MgFeRhPt (space group F$\bar{4}$3m), (110) face, 8.6 Å thick by PBEsol -> work function 4.52 eV
BSF (space group Amm2), neutral $\mathrm{Va_{S}}$, 24-atom supercell by LDA -> calculated largest gap near E$_F$ 2.538 eV, calculated energy separation between the highest filled and lowest empty states 2.538 eV